First-principles data

At the LAK on r2SCAN geometries level, a Ga atom (neighbours O at 1.86, 1.92, 2.11 and 2.25 Å; H at 1.53 Å; nearest metal Ga at 2.85 Å; 1.53 Å from the defect) at an O vacancy holding two H (charge 0; as two H on metals; the missing O was bonded to 2 In and 1 Ga; nearest metals Ga at 1.9 Å, Ga at 2.7 Å, In at 2.9 Å, Ga at 3.2 Å and In at 3.3 Å) in amorphous In-Ga oxide (In:Ga = 1:2) (remark: such values missed their lab check; a learned potential made the glass) shows a quadrupole coupling C_Q of ⁷¹Ga of -43.0 MHz and a field-gradient asymmetry η of 0.51.

At the r2SCAN level, an O atom (bonded to 3 In and 1 Zn; to 4 In and 1 Zn without the defect; 2.68 Å from the defect) at interstitial H (charge -1; as H on metal; nearest metals In at 1.8 Å, In at 2.0 Å, Zn at 2.5 Å, Zn at 2.7 Å and In at 2.9 Å) in amorphous indium gallium zinc oxide with an atomic ratio of In:Ga:Zn = 5:1:3 (remark: such values missed their lab check; a learned potential made the glass; usually not the lowest form at this charge) shows a quadrupole coupling C_Q of ¹⁷O of 3.35 MHz and a field-gradient asymmetry η of 0.65.

According to r2SCAN, Ti on Hf's site next to interstitial N in monoclinic HfO2 (space group P21/c) (net spin 0 μB at charge +3 and 1 μB at charge +2, in a metastable form at charge +3) (remark: such energies were too low in their lab check) has a vertical emission energy if radiative (electron capture at charge +3) of 2.78 eV.

According to PBEsol, tetragonal MoSi2(110) ∥ Ru(0001) coincidence interface with S on an Si site (Γ = 1/1.24 atoms/nm², 7:19 interface supercell, twisted by 4.2°, Ru lattice strained 1.6% and 1.3%) (remark: the same calculation in r2SCAN missed its lab check; an idealized interface, with no sites tried inside the Ru; the conductor would break within itself first) has a Rice-Wang change in the work of separation per solute atom (negative if embrittling) (solute on the Ru fracture surface) of -1.65 eV.